clean Y2O3(111), bixbyite (D5_3) structure, ligand transfer O* + SOCl2 → O-SOCl* + Cl*, which hands Cl to a top Y atom (originally bonded to 5 O), 1.94 nm² slab cell | RPBE//r²SCAN+rVV10 (remark: not checked against measurements; the ligand ends on another atom) | reaction energy from the separated reactants to the product, at the best site found: -2.67 eV
cyclo[CH(SiH)CHCHCHCH]* → Cp* + SiH* on Ni-terminated δ-Ni2Si(100) (* = adsorbed, axes b < a < c) | optB88-vdW//rev-vdW-DF2 (remark: the same calculation in rev-vdW-DF2 missed its lab check) | reaction barrier measured from the adsorbed reactant: 0.56 eV
monoclinic ZrO2 (P21/c), Sb on Zr's site, charge -1 | DFT (r2SCAN) (remark: such values missed their lab check) | initial-state O 1s BE shift vs. pristine bulk (one atom, 2.6 Å from defect center): -0.52 eV | initial-state O 1s BE shift vs. pristine bulk (one atom, 3.6 Å from defect center): -0.11 eV | initial-state O 1s BE shift vs. pristine bulk (one atom, 3.7 Å from defect center): -0.12 eV | initial-state O 1s BE shift vs. pristine bulk (one atom, 4.5 Å from defect center): -0.32 eV
aluminum in place of an tantalum atom in amorphous Ta50C25N25, averaged over sites | PBEsol on r²SCAN geometries (remark: not checked against measurements; a learned potential made the glass; some hops end in hardly any well; only 2 sites gave a value; sites were chosen for an easy hop of the host's atom) | energy barrier for hopping into an adjacent Ta vacancy: 0.05 eV | Q − Q_self for the vacancy hop, with Ta as the self-diffusing atom (barrier difference less binding): -1.53 eV
AlB2-type ScB2 | RPBE//rev-vdW-DF2 (remark: not checked against measurements) | ΔGf(200 °C), harmonic approximation: -0.807 eV atom⁻¹ | ΔGf(300 °C), harmonic approximation: -0.804 eV atom⁻¹ | ΔGf(400 °C), harmonic approximation: -0.800 eV atom⁻¹
polar orthorhombic (space group No. 29) HfO2 with Y on 6.25% of cation sites, compensating V_O on 1.56% and uncompensated V_O on 3.12% of O sites, fully relaxed, one Hf30Y2O61 special quasirandom structure (SQS), single-domain, x_1 along the long axis and x_3 along P, with P referenced to fluorite | DFT (r2SCAN) (remark: not checked against measurements; an electronic state is unsure) | piezoelectric tensor component e33: -1.33 C/m2 | piezoelectric tensor component e31: -1.41 C/m2 | piezoelectric tensor component e32: -1.24 C/m2 | piezoelectric tensor component e15: -0.21 C/m2 | piezoelectric tensor component e24: 0.56 C/m2
diamond cubic Si, point defect Ir_Si, charge 0, spin 1/2, about C3v symmetry, nucleus: Si with 1 Ir at 2.34 Å and 3 Si at 2.35 Å, 2.34 Å from the atom with the most spin | r²SCAN on HSE06 geometries (remark: the isotropic part lacks core polarization) | isotropic HFCC of ²⁹Si: -60.3 MHz | anisotropic ²⁹Si hyperfine constant b (A∥ = a + 2b): -21.2 MHz
Al(CH3)2BrCl* → Al(CH3)BrCl* + CH3* on Al-terminated Al3Ti(110) | harmonic transition-state theory on r²SCAN+rVV10//rev-vdW-DF2 (remark: the same calculation in rev-vdW-DF2 missed its lab check on barriers) | log10(k1/s⁻¹), forward step, T = 200 °C: 2.0 | log10(k1/s⁻¹), forward step, T = 300 °C: 3.7 | log10(k1/s⁻¹), forward step, T = 400 °C: 4.9 | 300 °C reverse rate constant per site at unit coverages, log10(k/s⁻¹): -0.3
aqueous conversion of [MoO(HO2)(O2)2(H2O)]⁻ (roughly pentagonal bipyramidal, singlet, ligand bound by 5 O, protonated at O) to [MoO(HO2)(O2)2]⁻ (pentagonal pyramidal, singlet, ligand bound by 5 O, protonated at O), balanced by liquid water; ligand, in any protonation state: peroxide | LC-ωPBE-D3(BJ)/SMD//B3LYP-D4 with no outer waters (remark: not checked against measurements) | standard Gibbs energy change at 25 °C: -11.0 kJ/mol
amorphous Si3N4 surface with 4.3 NH2 nm⁻² and 4.3 NH nm⁻², AlCl3 adsorbed, in-plane cell area 1.16 nm² | transition-state theory on r²SCAN+rVV10 (remark: not checked against measurements; one patch of a glass that a learned potential made; the slab has a lower form) | Arrhenius Ea for molecular desorption at 250 °C: 2.41 eV | log10 of the attempt frequency for molecular desorption in s⁻¹ at 250 °C: 17.0 | log10 k_des (k_des in s⁻¹) for desorption of the intact molecule at 150 °C: -11.7 | log10 k_des (k_des in s⁻¹) for desorption of the intact molecule at 250 °C: -6.2 | log10 k_des (k_des in s⁻¹) for desorption of the intact molecule at 350 °C: -2.5 | log10 k_des (k_des in s⁻¹) for desorption of the intact molecule at 450 °C: 0.2
Gd-doped zinc-blende GaN (50% of cations replaced), zero pressure, one Ga24Gd24N48 SQS | DFT (LDA) (remark: not checked against measurements) | relative energy with respect to the wurtzite phase: 115.5 meV per formula unit
fourth transition state in the aqueous cleavage of the Si-O bond of SiF3-OB(OH)3⁻ (a cluster model of borosilicate glass) by water (helped by H3PO4), 3 further explicit waters, etchant at 1 mol/L, associative path; at this point: Si-O forms | ωB97M-V/SMD//B3LYP-D4 | Si(central)–O(leaving) Wiberg index: 0.47 | IAO charge on the central Si atom: 2.01 e | leaving-oxygen IAO charge: -0.74 e | WBI of the forming Si–O bond: 0.06
amorphous oxide of In and Zn in the atomic ratio 1:2, In atom (bonded to 5 O; 3.92 Å from the defect) at an O vacancy (charge 0; the missing O was bonded to 1 In and 3 Zn; nearest metals In at 1.9 Å, Zn at 2.0 Å, Zn at 2.5 Å, Zn at 2.6 Å and Zn at 3.3 Å) | LAK on r²SCAN geometries (remark: such values missed their lab check, which had only other elements; a learned potential made the glass; the structure isn't a minimum in HSE06; includes a lasting rearrangement of the glass; the sign means little, as η is near 1) | ¹¹⁵In NMR quadrupolar coupling parameter C_Q: 168 MHz
EtCpH* → EtCp* + H* on the Rh(111) surface, EtCpH: 1-ethylcyclopentadiene | harmonic transition-state theory on RPBE//rev-vdW-DF2 | log10(k1/s⁻¹), forward step, T = 200 °C: 10.5 | log10(k1/s⁻¹), forward step, T = 300 °C: 11.0 | log10(k1/s⁻¹), forward step, T = 400 °C: 11.4 | 300 °C reverse rate constant per site at unit coverages, log10(k/s⁻¹): 5.2 | log10 of the reaction probability per gas-surface collision at 300 °C: -3.5
P2O5-SiO2 glass with an atomic ratio Si:P of 8:1 (model composition Si32P4O74), reaction P-O + HCl → P-Cl + H-O of one molecule with one P-O bond, at a representative 1.57 Å P–O bond, attacked P coordinated by 4 O, leaving O by 1 P and 1 Si, P–O–Si angle 134° | transition-state theory on r²SCAN+rVV10 (remark: not checked against measurements; the glass is a bond-switching model; rough, as the saddle's unstable mode wasn't resolved; no tunnelling or back reaction) | pre-exponential factor including the ZPE term at 25 °C (log10 of the value in s⁻¹): 10.9 | log10 of the rate constant in s⁻¹ from the pre-reaction complex at 400 °C: -8.0 | log₁₀ k_eff (effective rate per bond in s⁻¹, equilibrium with 1 bar gas, 400 °C): -11.8 | pre-exponential factor including the ZPE term at 400 °C (log10 of the value in s⁻¹): 11.4 | log10 of the rate constant in s⁻¹ from the pre-reaction complex at 900 °C: 0.4 | log₁₀ k_eff (effective rate per bond in s⁻¹, equilibrium with 1 bar gas, 900 °C): -4.4
BAs (No. 216), tensile axis ∥ [111], all other σij = 0 | DFT (r2SCAN) | d(B–As) of the most stretched bond at tensile strain ε = 12.5%: 2.342 Å | d(B–As) of the most stretched bond at tensile strain ε = 15%: 2.422 Å | d(B–As) of the most stretched bond at tensile strain ε = 16.2%: 2.466 Å | d(B–As) of the most stretched bond at tensile strain ε = 17.5%: 2.519 Å
chlorine-passivated silicon (001) surface with 2×1 periodicity, reaction SiCl2(g) + Cl* → SiCl3* (insertion in a surface bond) at a surface Ge atom next to Ge, in-plane supercell area 2.36 nm² | r²SCAN+rVV10 | Si-Ge bond length of the newly formed bond in the product: 2.39 Å | Si-Cl bond length of the newly formed bond in the product: 2.04 Å
amorphous 4:2:3 indium-gallium-zinc oxide, In atom (bonded to 6 O; 3.87 Å from the defect) at an O vacancy holding one H (charge +1; as H on metal; the missing O was bonded to 1 In, 1 Ga and 2 Zn; nearest metals Zn at 1.8 Å, Zn at 2.1 Å, In at 2.5 Å, Ga at 2.9 Å and Zn at 3.4 Å) | HSE06 on r²SCAN geometries (remark: such values missed their lab check, which had only other elements; a learned potential made the glass) | ¹¹⁵In NMR quadrupolar coupling parameter C_Q: -165 MHz
a-Ta2O5 (4.7 OH/nm²), reaction O-H* + SiMe2(NMe2)2 → O-SiMe2(NMe2)* + HNMe2 (SiMe2(NMe2)2 = bis(dimethylamino)dimethylsilane), in-plane cell area 1.27 nm² | ωB97M-V//r²SCAN+rVV10 (remark: r2SCAN+rVV10 missed its lab check on barriers; a lower path may exist; one patch of a glass that a learned potential made; the saddle may be that of another motion; the slab has a lower form) | energy barrier with respect to the adsorbed state: 0.43 eV | TS energy relative to separated reactants: -0.89 eV
GaN (000-1) surface, 2×2, Ga adatoms, otherwise adsorbate-free, neutral C atom on N's site, in-plane supercell area 1.05 nm² | RPBE//r²SCAN+rVV10 (remark: r2SCAN+rVV10 missed its lab check; the polar slab has an unscreened field) | segregation energy from the fifth atomic layer to the top atomic layer (a site that bears an adatom) (negative if favourable): -0.60 eV | segregation energy from the fifth atomic layer to the top atomic layer (a threefold site) (negative if favourable): -0.31 eV | E_seg (atomic layer 5 → 3, negative if favorable): -0.31 eV
hydroxyl-covered monoclinic HfO2(-111) with OH densities of 2.3 nm⁻² (terminal) and 2.3 nm⁻² (bridging), O atom (bonded to N, and to Hf of the surface) of intact adsorbed N2O, adsorbate coverage of 0.76 per nm² | HSE06 ΔSCF on r²SCAN+rVV10 geometries (remark: its lab check passed, but had no case like this; less sure, as electrons probably drifted into a level that the hole pulls down) | O 1s binding energy (referenced to the vacuum level of the adsorbate-free surface, calibrated to one measured line): 540.71 eV | ΔEB(O 1s) relative to the substrate line: 5.52 eV
SiH2I2/(2×2)-O/Ir(111) with a quarter monolayer of fcc-site O, adsorbed without dissociation, 0.98/nm² | r²SCAN+rVV10 (remark: at best metastable, as a reacted form is lower in r2SCAN+rVV10) | net Bader charge of the adsorbate: 0.60 e | Δφ upon adsorption: 0.32 eV
gas-phase dissociative electron attachment e⁻ + SiPh(OMe) → SiPh + OCH3⁻ | ωB97M-V//ωB97X-D3(BJ) (remark: not checked against measurements) | reaction threshold energy from thermochemistry at 0 K: 3.24 eV
ScNi2Si2 (No. 139), after r2SCAN structural relaxation | DFT (r2SCAN) | a-axis ρ₀λ figure of merit in the constant-mean-free-path approximation: 11.4 ×10⁻¹⁶ Ω m² | ρ₀λ product along c (constant mean free path approximation): 6.54 ×10⁻¹⁶ Ω m² | product of bulk resistivity and electron mean free path ρ0λ (constant λ, conductivity averaged over directions): 9.13 ×10⁻¹⁶ Ω m²
amorphous InGaZnO4, Ga atom (bonded to 4 O at 1.82 to 1.92 Å), pristine, quenched model 3 | DFT (r2SCAN) (remark: such values missed their lab check; a learned potential made the glass) | gallium-71 quadrupolar coupling C_Q: 24.6 MHz | EFG asymmetry parameter η: 0.39
wurtzite ZnO with 33.3% Mg on the cation sublattice, (0001) film, -2% epitaxial strain, one Zn32Mg16O48 SQS supercell | r²SCAN+rVV10 (remark: not checked against measurements) | electromechanical coupling coefficient k_t²: 7.4 %
the gas-phase reaction HCOOH → HCO + OH | r²SCAN-D4//PBE0-D3(BJ) (remark: not checked against measurements) | reaction enthalpy at 298 K: 446.6 kJ/mol
the gas-phase reaction H2O + SiH(NH2)3 → H2 + Si(OH)(NH2)3, second reactant: a molecular model of a hydride on nitride; surface modeled: silicon nitride | ωB97M-V//ωB97X-D3(BJ) (remark: not checked against measurements) | enthalpic barrier at 298 K from infinitely separated reactants along the singlet reaction path: 115.7 kJ/mol
incoming H atom adsorbed on Mo(321) with 10.8 O per nm² already on the surface, slab cell with a surface area of 1.11 nm² | r²SCAN+rVV10//rev-vdW-DF2 (remark: the same calculation in rev-vdW-DF2 missed its lab check on clean surfaces) | formation energy w.r.t. H2 gas: -0.84 eV | shift in adsorption energy vs. the clean surface (positive if weaker): 0.05 eV
isolated neutral He–Bi diatomic system, lowest-energy state found, zero impact parameter, as a function of c.m. collision energy | scalar-relativistic ωB97M-V (remark: not checked against measurements) | internuclear separation at closest approach for E = 300 eV: 0.500 Å | internuclear separation at closest approach for E = 1000 eV: 0.3156 Å | internuclear separation at closest approach for E = 3000 eV: 0.1904 Å
MgO (Fm-3m), Ga on Mg's site, in its lowest form at each charge | DD-r²SCAN (remark: not checked against measurements) | principal value of the isotropic elastic dipole tensor, P, for q = -1 and EF = E_VBM (positive = expansive): 16.5 eV
imidazole adsorbed on amorphous Si2N2O with 1.7 NH2, 3.4 OH and 3.4 NH per nm², adsorbed without dissociation, 0.85/nm² | r²SCAN+rVV10 (remark: one small patch, and a learned potential made the glass; the surface is metastable, as it has a lower form) | net Bader charge of the adsorbate: 0.03 e | vacuum level shift upon adsorption: -0.28 eV